Formula; Symmetry; Case; Functional; Result
NiPtMnRu; Pmmm; -; revPBE; "density of states within about 0.2 eV of the Fermi level 1.078 states/eV per atom; mean Fermi velocity 3.112 10⁵ m/s; spin polarisation near the Fermi level 33.25 %; largest spin moment on one atom 2.855 μB"
HfTiN2; R3m; -; PBEsol; formation energy -1.6 eV per atom
MoW₂VSe₈; P-6m2; -; LDA; "density of states within about 0.4 eV of the Fermi level 0.224 states/eV per atom; spin polarisation near the Fermi level -8.78 %; largest spin moment on one atom 0.452 μB"
WS2; -; sheet, +2% uniaxial strain in its plane, at right angles to a shortest lattice vector; PBEsol; lowest optical phonon at the zone centre (negative if imaginary) 290.9 cm⁻¹
Heusler Pd₂MnGe; -; biaxial ε_∥ = +1.5%, (001) plane; WC; "density of states within about 0.2 eV of the Fermi level 0.519 states/eV per atom; mean Fermi velocity 5.388 10⁵ m/s; spin polarisation near the Fermi level -11.81 %; largest spin moment on one atom 3.781 μB"
CuMg₃O₄; Pm-3m; biaxial ε_∥ = -0.5%, (001) plane; LDA; density of states within about 0.2 eV of the Fermi level 0.169 states/eV per atom
Ta₆BSi₂; P-62m; -; PBE; density of states at the Fermi level 0.978 states/eV per atom
VTaO₅; P2₁/m; uniaxially strained by +0.5% along [100]; PBE; electron effective mass 2.54 electron masses
GeSc₂Se₂Te₂; I-4m2; biaxial ε_∥ = -1.6%, (001) plane; PET-OMat-S (machine-learned potential); volume 26 Å³ per atom
GaAgSTe; R3m; -; PBEsol; "density 6.847 g/cm³; mean distance to the nearest neighbour 2.663 Å; lattice constant a 3.764 Å; lattice constant c 20.00 Å; mean distance from the Ga site to its 6 nearest neighbours 2.694 Å"
TiWS₂Se₂; P3m1; -; rev-vdW-DF2; "density 6.353 g/cm³; mean distance to the nearest neighbour 2.466 Å; lattice constant a 3.308 Å; lattice constant c 12.52 Å; mean distance from the Ti site to its 6 nearest neighbours 2.483 Å"
PtSb; P6₃/mmc; lattice parameters set to PtBi values; PBE; "mean distance to the nearest neighbour 2.849 Å; mean distance from the Sb site to its 6 nearest neighbours 2.912 Å"